Relaxed structures from a DFT study of interstitial K near the interface of SiO2 on Si(001) (model 2)

They can include metastable forms and reference structures, such as a clean host or a free molecule. Learned potentials proposed many of the starting structures, and made any amorphous part.

A periodic cell (H6KO84Si167, net moment 1 μB), relaxed in HSE06:
258
Lattice="12.1738 0 0 0 12.1738 0 0.0833 -0.0539 29.9199" pbc="T T T"
H 12.082 8.158 0.072
Si 9.038 6.934 0.237
Si 7.033 10.74 0.57
Si 4.095 5.242 0.688
O 7.826 7.918 0.692
Si 0.928 0.407 0.843
O 8.584 5.561 0.955
Si 10.046 3.005 1.119
O 3.871 6.79 1.088
Si 11.133 7.743 1.117
H 3.519 1.218 1.162
Si 4.906 1.746 1.247
Si 0.004 4.093 1.246
O 2.037 11.424 1.167
Si 10.909 11.637 1.29
O 2.977 9.095 1.902
Si 7.305 8.835 1.967
Si 6.145 0.045 2.237
Si 1.121 2.333 2.316
Si 8.724 4.584 2.262
Si 4.733 3.75 2.384
Si 3.532 7.649 2.434
Si 9.913 1.144 2.503
Si 12.036 6.064 2.487
Si 10.981 9.645 2.488
Si 2.506 10.558 2.471
Si 5.576 8.001 3.527
Si 6.728 4.266 3.555
Si 9.02 9.185 3.641
Si 4.345 11.49 3.629
Si 7.923 0.657 3.656
Si 2.949 3.001 3.691
Si 1.783 6.674 3.718
Si 10.26 5.455 3.844
Si 0.627 10.215 3.842
Si 11.637 1.811 3.892
Si 6.118 6.122 4.909
Si 3.668 1.159 4.984
Si 7.297 2.473 5.006
Si 4.927 9.711 5.032
Si 8.479 10.99 5.034
Si 2.38 4.834 5.059
Si 9.625 7.347 5.061
Si 0.037 12.101 5.138
Si 10.959 3.652 5.174
Si 1.21 8.424 5.182
Si 4.278 5.474 6.316
Si 1.883 0.559 6.423
Si 5.474 1.825 6.359
Si 9.098 3.032 6.439
Si 7.842 6.699 6.416
Si 11.488 7.883 6.443
Si 3.092 9.089 6.412
Si 6.691 10.357 6.416
Si 10.324 11.536 6.412
Si 0.607 4.268 6.494
Si 6.079 0.007 7.746
Si 4.87 3.655 7.722
Si 3.666 7.266 7.75
Si 9.729 1.191 7.767
Si 1.241 2.395 7.773
Si 8.485 4.87 7.776
Si 12.13 6.086 7.824
Si 7.262 8.527 7.775
Si 10.923 9.724 7.785
Si 2.468 10.915 7.776
Si 7.909 0.578 9.107
Si 11.575 1.779 9.118
Si 3.058 3.033 9.117
Si 6.669 4.249 9.134
Si 1.821 6.712 9.123
Si 5.447 7.914 9.136
Si 9.093 9.114 9.124
Si 0.606 10.328 9.111
Si 4.274 11.567 9.122
Si 10.306 5.457 9.159
Si 2.436 4.87 10.45
Si 3.65 1.196 10.492
Si 7.276 2.381 10.455
Si 10.936 3.599 10.465
Si 6.075 6.1 10.483
Si 9.71 7.313 10.488
Si 1.206 8.534 10.504
Si 4.848 9.752 10.487
Si 8.513 10.942 10.481
Si 12.182 12.131 10.5
Si 9.103 2.951 11.799
Si 0.599 4.253 11.78
Si 4.248 5.488 11.826
Si 7.894 6.726 11.845
Si 11.525 7.938 11.848
Si 6.678 10.368 11.824
Si 1.837 0.558 11.871
Si 5.474 1.784 11.853
Si 3.02 9.187 11.861
Si 10.352 11.499 11.85
Si 1.24 2.443 13.121
Si 8.481 4.807 13.069
Si 12.104 6.068 13.117
Si 9.699 1.126 13.185
Si 4.899 3.655 13.153
Si 3.645 7.34 13.15
Si 7.329 8.606 13.194
Si 6.02 12.119 13.246
Si 10.971 9.723 13.306
Si 2.405 10.939 13.34
Si 11.581 1.792 14.419
Si 10.259 5.402 14.424
Si 1.747 6.759 14.404
Si 3.08 3.032 14.468
Si 6.72 4.271 14.507
Si 5.495 7.955 14.476
Si 7.864 0.508 14.571
Si 9.124 9.164 14.66
Si 4.248 11.502 14.726
Si 0.581 10.334 14.767
Si 2.516 4.967 15.64
Si 7.381 2.432 15.816
Si 10.922 3.574 15.762
Si 6.317 6.209 15.768
Si 9.406 7.109 15.767
Si 3.659 1.284 15.939
Si 12.16 0.152 15.973
Si 1.113 8.366 16.043
Si 4.832 9.568 16.066
Si 8.488 10.972 16.12
O 7.862 6.645 16.398
Si 0.597 4.436 16.872
Si 4.192 6.051 16.941
Si 11.408 7.232 17.107
Si 10.106 0.268 17.182
Si 5.552 2.009 17.167
Si 9.32 2.527 17.158
Si 1.795 0.915 17.325
Si 3.208 8.226 17.255
O 12.098 5.803 17.5
Si 6.694 10.018 17.475
O 5.328 3.4 17.985
H 2.174 11.962 18.213
O 6.002 0.949 18.317
Si 1.476 3.014 18.471
Si 4.265 4.446 18.613
O 10.926 7.606 18.638
O 9.084 3.187 18.709
K 8.719 5.802 18.746
O 10.469 10.129 18.849
O 3.037 8.505 18.88
O 2.909 3.631 18.976
Si 6.011 11.654 18.962
Si 10.668 11.674 19.295
Si 7.096 8.627 19.431
O 6.389 7.127 19.503
Si 10.276 8.724 19.575
O 4.562 11.392 19.636
O 8.698 8.37 19.75
O 0.528 2.976 19.793
O 12.185 11.913 19.838
O 4.916 4.971 20.007
O 7.125 11.598 20.145
Si 8.949 2.997 20.323
Si 2.989 8.326 20.483
Si 5.436 6.365 20.612
H 6.508 9.307 20.601
O 9.703 11.954 20.575
O 8 1.777 20.712
O 2.426 0.064 20.88
Si 8.21 0.205 21.029
O 10.396 2.762 20.964
O 8.285 4.346 20.977
O 4.158 7.293 20.971
O 1.505 7.876 20.952
O 11.091 8.77 20.953
Si 3.719 11.266 20.999
Si 0.845 0.018 21.207
Si 11.987 2.784 21.211
O 3.262 9.739 21.195
Si 0.085 7.96 21.728
O 11.689 6.455 21.841
O 0.333 1.403 21.853
O 6.384 5.941 21.867
O 0.116 3.946 22.262
Si 7.359 4.714 22.296
O 0.63 11.027 22.273
O 4.639 11.649 22.262
H 8.035 12.094 22.451
O 6.565 3.377 22.732
Si 11.997 5.351 22.969
O 0.187 8.681 23.177
O 8.264 5.16 23.559
Si 0.068 10.254 23.557
Si 4.642 -0.026 23.794
O 4.986 1.542 23.756
O 1.134 5.829 23.752
O 10.719 10.747 23.799
O 10.799 5.32 24.031
Si 6.112 2.625 24.096
O 3.183 11.895 24.433
Si 9.426 4.777 24.633
O 5.75 11.393 24.673
O 7.351 1.872 24.825
O 9.579 3.17 24.764
O 8.228 10.603 24.809
O 0.976 10.553 24.863
O 3.225 5.22 25.013
O 5.598 6.344 24.96
O 6.326 8.866 24.979
Si 9.742 11.086 25.044
O 5.473 3.738 25.058
O 9.66 0.528 25.229
Si 1.646 5.416 25.214
Si 6.75 10.367 25.392
Si 8.846 1.91 25.46
Si 4.731 5.086 25.497
Si 2.395 10.998 25.512
O 0.962 3.994 25.624
Si 6.029 7.586 25.899
O 3.283 9.712 25.92
O 9.163 5.458 26.076
O 1.289 6.624 26.231
O 10.34 10.186 26.237
O 2.901 2.492 26.553
O 0.445 1.572 26.849
Si 1.365 2.928 26.786
O 7.347 7.225 26.753
O 4.824 7.894 26.925
O 2.153 11.793 26.891
O 8.77 2.207 27.039
O 6.687 10.514 27.018
O 4.727 5.134 27.11
H 3.599 2.615 27.201
Si 8.251 6.007 27.299
Si 3.72 8.992 27.311
O 12.026 8.509 27.519
Si 1.091 7.432 27.622
Si 11.14 9.882 27.595
Si 0.904 0.246 27.695
O 7.285 4.788 27.772
O 12.023 11.212 27.868
O 2.424 8.294 27.967
O 5.407 2.896 28.101
O 1.138 3.709 28.162
Si 5.75 4.486 28.163
O 5.502 0.272 28.287
O 4.432 10.032 28.338
Si 5.842 10.85 28.391
O 9.284 0.154 28.534
O 9.12 6.57 28.546
Si 8.867 1.716 28.561
O 0.906 6.282 28.76
O 10.011 9.798 28.773
Si 5.848 1.655 29.063
O 1.268 0.744 29.193
O 7.44 1.811 29.302
Si 1.292 4.791 29.329
O 9.852 2.653 29.428
O 5.461 5.113 29.61
Si 9.396 11.092 29.613
O 2.856 4.728 29.793

A periodic cell (H12KO168Si334, charge +1), relaxed in HSE06:
515
Lattice="12.1738 12.1738 0 -12.1738 12.1738 0 0.0833 -0.0539 29.9199" pbc="T T T"
H -0.08 8.16 0.075
H -0.075 20.334 0.071
Si -3.132 6.94 0.234
Si -3.126 19.113 0.231
Si -5.144 10.742 0.562
Si 7.036 10.745 0.555
Si 4.106 5.247 0.689
O -4.343 7.922 0.696
O 7.837 7.925 0.686
Si 4.098 17.424 0.68
Si -11.243 12.578 0.839
Si 0.93 12.58 0.839
O -3.582 5.567 0.957
O -3.581 17.744 0.958
Si -2.122 3.008 1.115
O 3.885 6.795 1.088
Si -1.035 7.746 1.114
Si -2.124 15.181 1.114
O 3.881 18.971 1.086
Si -1.03 19.92 1.111
Si 0.011 4.096 1.243
O -10.131 11.427 1.17
O 2.04 11.426 1.167
H -8.649 13.395 1.168
H 3.527 13.394 1.163
Si -7.263 13.924 1.247
Si 4.913 13.925 1.24
Si 0.009 16.268 1.236
Si -1.264 11.639 1.287
Si 10.912 11.637 1.285
O 2.983 9.097 1.905
O 2.983 21.271 1.907
Si -4.866 8.841 1.966
Si 7.312 8.841 1.958
Si -6.023 12.221 2.233
Si 6.153 12.222 2.227
Si 1.126 2.334 2.312
Si -3.444 4.587 2.259
Si 1.126 14.509 2.309
Si -3.443 16.761 2.258
Si 3.54 7.651 2.432
Si -7.435 15.927 2.385
Si 4.737 15.929 2.376
Si 3.539 19.824 2.432
Si -0.133 6.066 2.485
Si -1.186 9.648 2.486
Si -9.663 10.56 2.472
Si 2.511 10.561 2.469
Si -2.255 13.321 2.502
Si 9.92 13.32 2.5
Si -0.131 18.238 2.481
Si -1.184 21.821 2.485
Si -6.591 8.003 3.525
Si 5.586 8.005 3.522
Si 6.732 16.442 3.55
Si -3.147 9.187 3.638
Si 9.027 9.187 3.634
Si -7.821 11.493 3.627
Si 4.355 11.494 3.622
Si -5.44 16.441 3.553
Si 2.953 3 3.688
Si 1.789 6.675 3.713
Si -4.245 12.832 3.653
Si 7.929 12.833 3.651
Si 2.955 15.177 3.683
Si 1.788 18.848 3.713
Si -1.907 5.457 3.842
Si 0.633 10.218 3.839
Si -1.905 17.63 3.84
Si 0.633 22.391 3.841
Si -0.53 1.812 3.889
Si -0.529 13.987 3.886
Si -6.049 6.123 4.905
Si 6.126 6.124 4.904
Si -7.241 9.713 5.03
Si 4.936 9.716 5.026
Si -3.687 10.992 5.031
Si 8.488 10.992 5.028
Si -8.5 13.335 4.981
Si 3.676 13.337 4.976
Si -4.87 14.647 5.003
Si 7.303 14.649 5
Si 2.386 4.834 5.054
Si -2.543 7.35 5.058
Si 0.044 12.104 5.133
Si 2.387 17.008 5.054
Si -2.541 19.524 5.054
Si 0.044 24.276 5.136
Si -1.207 3.654 5.171
Si 1.218 8.425 5.177
Si -1.205 15.827 5.169
Si 1.217 20.598 5.178
Si 4.286 5.475 6.309
Si 4.285 17.65 6.311
Si -4.326 6.7 6.412
Si -0.678 7.884 6.438
Si -9.076 9.09 6.41
Si 3.101 9.092 6.406
Si -5.476 10.356 6.413
Si 6.7 10.36 6.412
Si -1.841 11.537 6.408
Si 10.332 11.536 6.409
Si -10.283 12.733 6.421
Si 1.891 12.736 6.415
Si -6.692 13.998 6.356
Si 5.482 14.002 6.354
Si -3.066 15.204 6.432
Si 9.104 15.207 6.434
Si -4.324 18.875 6.41
Si -0.679 20.058 6.438
Si 0.615 4.269 6.491
Si 0.615 16.443 6.49
Si 3.676 7.268 7.741
Si -6.086 12.18 7.741
Si 6.09 12.187 7.74
Si -7.298 15.829 7.715
Si 4.877 15.831 7.716
Si 3.674 19.441 7.747
Si 1.248 2.395 7.77
Si -3.682 4.872 7.771
Si -0.036 6.086 7.819
Si -4.904 8.526 7.772
Si 7.274 8.528 7.769
Si -1.241 9.725 7.781
Si -9.697 10.915 7.776
Si 2.478 10.919 7.769
Si -2.438 13.364 7.762
Si 9.736 13.366 7.76
Si 1.249 14.569 7.769
Si -3.678 17.044 7.765
Si -0.035 18.261 7.819
Si -1.24 21.899 7.782
Si -0.592 1.777 9.113
Si 3.065 3.032 9.114
Si 1.831 6.713 9.115
Si -6.718 7.913 9.134
Si 5.459 7.914 9.127
Si -3.072 9.114 9.12
Si 9.103 9.118 9.122
Si 0.618 10.331 9.106
Si -7.888 11.565 9.121
Si 4.283 11.574 9.114
Si -4.257 12.749 9.104
Si 7.918 12.759 9.105
Si -0.591 13.95 9.112
Si 3.064 15.21 9.113
Si -5.491 16.418 9.12
Si 6.676 16.425 9.129
Si 1.827 18.887 9.121
Si 0.615 22.503 9.114
Si -1.86 5.458 9.153
Si -1.859 17.632 9.152
Si 2.441 4.872 10.446
Si -4.892 14.553 10.45
Si -1.232 3.596 10.456
Si -6.091 6.1 10.483
Si 6.093 6.096 10.466
Si -2.455 7.313 10.484
Si 1.221 8.534 10.494
Si -7.313 9.751 10.49
Si 4.862 9.758 10.475
Si -3.654 10.938 10.481
Si 8.525 10.948 10.479
Si 0.016 12.13 10.499
Si -8.512 13.369 10.489
Si 3.661 13.377 10.487
Si 7.285 14.563 10.457
Si -1.23 15.77 10.456
Si 2.437 17.046 10.45
Si -2.451 19.488 10.483
Si 1.22 20.707 10.506
Si 0.018 24.308 10.502
Si 0.601 4.249 11.772
Si 4.272 5.477 11.806
Si -4.27 6.726 11.844
Si -0.632 7.935 11.837
Si 3.038 9.188 11.849
Si -5.484 10.361 11.832
Si 6.686 10.379 11.816
Si -3.06 15.116 11.788
Si 9.113 15.134 11.803
Si 0.6 16.422 11.779
Si 4.251 17.663 11.824
Si -4.268 18.899 11.837
Si -0.637 20.11 11.848
Si -9.139 9.186 11.867
Si -1.813 11.489 11.852
Si 10.361 11.507 11.857
Si -10.321 12.732 11.87
Si 1.848 12.74 11.864
Si -6.69 13.953 11.854
Si 5.481 13.966 11.854
Si 1.251 2.443 13.117
Si -3.676 4.821 13.079
Si -0.055 6.068 13.109
Si 3.678 7.335 13.118
Si 1.237 14.614 13.13
Si -3.683 16.977 13.055
Si -0.052 18.241 13.12
Si -4.833 8.594 13.206
Si 7.34 8.611 13.18
Si 6.029 12.129 13.248
Si -2.469 13.292 13.185
Si 9.71 13.31 13.196
Si -7.271 15.82 13.154
Si 4.899 15.831 13.158
Si 3.654 19.515 13.157
Si -1.197 9.713 13.306
Si 2.421 10.942 13.328
Si -6.146 12.116 13.252
Si -1.189 21.904 13.305
Si -9.752 10.94 13.35
Si -0.573 1.802 14.421
Si -1.901 5.422 14.444
Si 1.794 6.736 14.356
Si -0.592 13.949 14.43
Si -1.907 17.555 14.419
Si 1.758 18.936 14.413
Si 3.086 3.028 14.477
Si -6.669 7.957 14.497
Si 5.51 7.977 14.471
Si 3.079 15.209 14.475
Si -5.427 16.415 14.502
Si 6.733 16.443 14.51
Si -4.298 12.667 14.574
Si 7.865 12.7 14.58
Si -3.042 9.15 14.681
Si 9.118 9.199 14.654
Si 0.598 10.334 14.746
Si -7.91 11.499 14.741
Si 4.254 11.507 14.723
Si 0.588 22.522 14.774
Si 2.541 4.974 15.652
Si 2.546 17.156 15.658
Si -5.832 18.378 15.735
Si -2.773 19.295 15.732
Si -1.196 3.599 15.752
Si -5.827 6.204 15.796
Si -2.777 7.102 15.847
Si -4.77 14.583 15.832
Si 7.393 14.624 15.833
Si -1.227 15.739 15.774
Si 3.66 13.459 15.942
Si -0.015 0.165 15.988
Si 1.146 8.336 15.954
Si -0.016 12.306 15.991
Si -8.505 13.458 15.95
Si 1.114 20.547 16.046
Si -7.324 9.565 16.097
Si 4.833 9.574 16.081
Si -3.69 10.958 16.133
Si 8.492 11.001 16.14
O -4.311 6.651 16.409
O -4.295 18.817 16.376
Si 0.622 4.468 16.927
Si 0.617 16.621 16.888
Si 4.229 6.041 16.962
Si 4.208 18.222 17.001
Si -0.695 7.263 17.108
Si -0.772 19.415 17.13
Si -2.058 12.392 17.223
Si 10.106 12.493 17.194
Si -6.599 14.146 17.184
Si 5.55 14.193 17.172
Si -2.831 14.681 17.188
Si 9.347 14.793 17.153
Si 3.199 8.215 17.255
Si -10.374 13.093 17.334
Si 1.791 13.085 17.328
Si 3.208 20.402 17.291
Si -5.435 9.946 17.518
Si 6.696 10.04 17.503
O -0.087 17.982 17.504
O -0.05 5.832 17.559
O -6.792 15.535 18.02
O 5.277 15.563 17.997
H -9.995 11.963 18.217
H 2.159 11.96 18.221
O -6.159 13.033 18.278
O 5.997 13.118 18.298
Si 1.502 3.012 18.499
O -0.839 8.017 18.529
Si 1.447 15.174 18.485
O -3.034 3.351 18.629
Si 4.315 4.417 18.627
O -1.287 19.79 18.64
O -3.102 15.377 18.712
Si 4.237 16.599 18.67
K -3.48 17.996 18.759
O 3.008 8.493 18.868
O 3.023 20.682 18.904
O -1.767 22.311 18.868
O 2.955 3.609 18.965
Si -6.147 11.592 18.998
Si 6 11.677 18.996
O 2.869 15.79 19.012
O -2.191 10.144 19.124
Si -4.896 8.383 19.338
Si 10.639 11.686 19.3
O -3.337 7.869 19.435
Si -1.643 11.637 19.389
O -5.9 7.096 19.466
O 6.358 7.151 19.518
Si -1.908 8.625 19.545
Si 7.081 8.642 19.456
O -7.617 11.353 19.639
O 4.533 11.408 19.624
Si -1.926 20.905 19.597
O 0.595 2.976 19.837
O 0.439 15.123 19.758
O -3.499 20.532 19.776
O -0.005 24.053 19.822
O -0.084 11.725 19.859
O 4.945 4.966 20.015
O 4.856 17.109 20.07
O -5.071 11.618 20.212
O 7.086 11.671 20.201
Si 8.969 15.329 20.23
Si -3.281 15.216 20.332
Si 2.951 8.322 20.477
O 8.017 14.061 20.504
Si 2.979 20.49 20.513
Si 5.413 6.376 20.63
H -5.152 9.186 20.553
H 6.498 9.348 20.611
O 9.675 12.005 20.564
O -2.504 12.185 20.649
Si 5.408 18.516 20.631
O -4.292 14.038 20.7
O 2.352 12.204 20.816
O -1.773 2.819 20.886
O 1.467 7.895 20.944
O -9.77 12.221 20.863
O -3.866 4.425 20.986
O 4.111 7.275 20.96
O -1.171 8.667 20.969
Si -8.47 11.257 21.002
Si 3.671 11.272 20.977
Si 8.2 12.534 20.982
O -1.845 14.993 20.998
O -3.933 16.58 20.967
O 4.124 19.443 21
O 1.484 20.053 20.957
O -1.099 20.931 20.962
Si -4.036 12.483 21.077
Si -0.203 2.778 21.214
O -8.918 9.73 21.222
O 3.257 9.733 21.174
Si 0.779 12.123 21.185
Si -11.353 12.168 21.195
Si -0.247 14.938 21.197
Si 0.046 7.918 21.727
Si 0.07 20.118 21.739
O 0.271 1.366 21.833
O -0.453 6.393 21.83
O 0.241 13.521 21.782
O -0.487 18.606 21.832
O -5.813 5.952 21.886
O -5.82 18.154 21.896
O 4.567 11.686 22.243
O 0.125 16.084 22.247
O 0.107 3.887 22.318
O 0.643 11.001 22.305
O -7.552 11.671 22.255
Si -4.834 16.927 22.312
Si 7.377 16.918 22.289
O 0.622 23.171 22.259
H 8.039 12.379 22.428
H -4.213 12.233 22.506
O 6.603 15.557 22.724
O -5.617 15.587 22.755
Si -0.171 5.315 22.984
Si -0.17 17.493 22.953
O 0.146 8.649 23.175
O 0.162 20.838 23.189
O -3.917 5.191 23.576
Si 0.06 10.218 23.573
O -3.905 17.364 23.559
Si 0.059 22.417 23.555
O 4.992 13.726 23.741
O 1.141 17.976 23.731
O 1.146 5.806 23.753
O -1.455 10.739 23.81
O 10.715 10.75 23.796
Si -7.54 12.162 23.79
Si 4.618 12.166 23.78
O -7.192 13.729 23.752
O -1.368 5.327 24.046
O -1.365 17.469 24.019
Si -6.068 14.81 24.108
Si 6.124 14.809 24.079
O -8.998 11.906 24.431
O 3.168 11.912 24.443
Si -2.752 4.791 24.634
O 5.732 11.381 24.627
Si -2.746 16.954 24.628
O -6.431 11.4 24.663
O -2.605 3.181 24.759
O -3.952 10.613 24.808
O 8.219 10.623 24.79
O -4.831 14.044 24.828
O 7.346 14.045 24.831
O -2.613 15.345 24.756
O 0.981 10.508 24.873
O 0.976 22.721 24.854
O 3.231 5.228 25.033
O 5.609 6.342 24.968
O -5.852 8.874 24.978
O 6.335 8.865 24.97
Si -2.437 11.087 25.047
Si 9.734 11.097 25.035
O 5.476 15.92 25.04
O 3.227 17.396 25.012
O 5.597 18.528 24.954
O -6.704 15.91 25.085
Si 1.649 5.414 25.221
O -2.516 12.704 25.229
O 9.662 12.712 25.227
Si 1.647 17.583 25.202
Si -5.432 10.376 25.386
Si 6.739 10.377 25.366
Si 4.736 5.093 25.514
Si -9.782 10.997 25.503
Si 2.394 10.989 25.511
Si -3.335 14.083 25.458
Si 8.844 14.093 25.455
Si 4.737 17.266 25.485
O 0.969 3.992 25.637
O 0.967 16.16 25.621
Si -6.145 7.592 25.896
Si 6.041 7.591 25.898
O -8.888 9.715 25.908
O 3.304 9.717 25.913
O -3.002 5.465 26.084
O -2.997 17.635 26.073
O 1.281 6.627 26.229
O -1.845 10.187 26.246
O 1.275 18.796 26.21
O -1.849 22.366 26.232
O 2.903 14.643 26.552
O -9.269 14.651 26.561
Si 1.372 2.922 26.792
O -4.827 7.231 26.753
O 0.446 13.742 26.847
Si 1.372 15.093 26.78
O -4.812 19.406 26.752
O 0.445 1.571 26.854
O -7.349 7.897 26.925
O 4.839 7.899 26.927
O -10.026 11.786 26.886
O 2.144 11.775 26.894
O -5.496 10.527 27.012
O 6.672 10.533 26.992
O -3.404 14.383 27.038
O 8.775 14.388 27.037
O 4.735 5.148 27.127
O 4.733 17.31 27.1
H -8.566 14.791 27.201
H 3.61 14.797 27.184
Si -3.92 6.016 27.298
Si -8.457 8.994 27.301
Si 3.729 8.994 27.306
Si -3.911 18.186 27.295
O -0.147 8.511 27.526
O -0.158 20.681 27.506
Si 1.093 7.436 27.618
Si -1.037 9.881 27.599
Si 1.083 19.606 27.601
Si -1.041 22.056 27.584
Si -11.272 12.414 27.691
Si 0.901 12.415 27.694
O -4.877 16.969 27.774
O 7.291 16.969 27.776
O -0.161 11.215 27.876
O 2.415 20.467 27.948
O -0.157 23.384 27.864
O 2.429 8.296 27.956
O -6.758 15.076 28.103
O 5.411 15.075 28.096
O 1.152 3.702 28.172
O 1.152 15.878 28.157
Si -6.411 16.666 28.168
Si 5.755 16.666 28.154
O -7.752 10.035 28.333
O 4.433 10.034 28.339
O -6.683 12.45 28.293
O 5.496 12.452 28.286
Si -6.343 10.854 28.383
Si 5.839 10.857 28.374
O -3.052 6.581 28.547
O -2.888 12.327 28.532
O 9.29 12.333 28.531
O -3.04 18.746 28.544
Si -3.307 13.889 28.558
Si 8.87 13.894 28.555
O 0.901 18.455 28.742
O 0.916 6.285 28.76
O -2.164 9.793 28.781
O -2.164 21.971 28.77
Si -6.324 13.832 29.061
Si 5.851 13.835 29.055
O -10.903 12.909 29.19
O 1.269 12.917 29.191
Si 1.303 4.795 29.327
O -4.732 13.979 29.304
O 7.443 13.984 29.299
Si 1.294 16.969 29.315
O -2.32 2.655 29.428
O -2.322 14.826 29.426
Si -2.779 11.092 29.611
Si 9.399 11.094 29.605
O -6.696 17.285 29.621
O 5.461 17.292 29.603
O 2.865 4.733 29.8
O 2.853 16.914 29.795
